Calculated properties

Q: What does HSE06 give for BiCo$_{2}$O$_{6}$ (P$\bar{3}$1m, trigonal)?
A: The E$_{f}$ is -0.85 eV per atom.

Q: What does r²SCAN give for Si2ON2 (Cmc21)?
A: The net magnetic moment μ is 0.00 μ_B/atom.